First-principles data

RuNO2F6 (Cmmm, no. 65), at 4.5 gigapascals
functional: r2SCAN+rVV10
atomic volume: 11.1 Å³/atom

SnPb (P4/mmm, no. 123)
functional: LAK
incompressibility: 34 GPa

K2PBr5 (C2, no. 5)
functional: DFT-PBEsol
remark: doubtful
hole effective mass m_h* harmonically averaged over directions: 1.285 m_0

VRuAs (F-43m, no. 216)
functional: WC
atomic volume: 15.7 Å³/atom

AgBGeO4 (I-4, no. 82)
functional: DFT-PBEsol
double refraction (n_e − n_o): -0.012

NaMnSb (P4/nmm, no. 129)
functional: DFT-r2SCAN
remark: not the ground state; without LO-TO splitting
top zone-centre optical mode: 188 cm^-1

BaMoSe4 (I41/a)
functional: PET-OMat-S (machine-learned potential)
atomic volume: 32.9 Å³/atom

NaMgP (P4/nmm, no. 129)
functional: DFT-PBEsol
softest optical mode frequency at q = 0 (negative if unstable): 88.00 cm^-1
average lattice thermal conductivity at 300 K: 2.472 W/m·K
phonon thermal conductivity perpendicular to the c-axis at 300 K: 2.802 W/m·K
lattice thermal conductivity κ_L along c at 300 K: 1.813 W/m·K
mean phonon thermal conductivity κ_ph at 300 K, excluding phonon-isotope scattering: 2.502 W/m·K